Calculated properties

crystal  symmetry  case  functional  remark  result
diamond cubic Si  Fd-3m  Pt on Si's site next to interstitial Li, charge 0, Cs but nearly C3v symmetry, local vibrational mode: the only one  RPBE at r²SCAN's lattice  the ground state's spin is unsure; may depend on the cell's size and k-points  harmonic frequency 522 cm-1
amorphous InGaZnO4 with 6.9 OH/nm²  -  band of the Si-H stretch of SiH3 bonded to O (the highest in wavenumber of 3 such; one mode per cell) at the reacting site before the step O-SiH3* + H2O → O-SiH2(OH)* + H2 (earlier: SiH3(NiPr2) binds at O-H and loses NiPr2 as HNiPr2), cell area 1.2 nm²  r²SCAN+rVV10  such values missed their lab check in r2SCAN+rVV10; one small patch, and a learned potential made the glass  harmonic vibrational frequency 2231 cm-1; anharmonic frequency (Morse estimate) 2153 cm-1; harmonic frequency with H replaced by D 1606 cm-1
hydroxylated monoclinic HfO2(-111), with 2.3 terminal OH and 2.3 bridging OH per nm²  -  band of the torsion of OH bonded to Hf (mixed with the motion of the slab's own bonds; one mode per cell) at the reacting site before the step O-H* + Si(nPr)Cl3 → O-Si(nPr)Cl2* + HCl, 1.3 nm² cell  r²SCAN+rVV10  such values missed their lab check in r2SCAN+rVV10; less sure, as it couples to atoms that were held  harmonic vibrational frequency 552 cm-1
ZB GaAs  -  Mg_Ga–Si_Ga center, charge 0, Cs symmetry, local vibrational mode: the highest of 6  RPBE at r²SCAN's lattice  -  harmonic frequency calculated in the 64-atom host supercell with one k-point 393 cm-1